Simulation summary

Q: What does PBEsol give for Mg_Mo in A15 SnMo3 (1 of 24 replaced)?
A: The substitution energy is 0.87 eV.